DFT results

| Compound | Symmetry | Functional | net spin moment [μB/atom] |
|---|---|---|---|
| VMnAs | P4/nmm | PBEsol | 0.0 |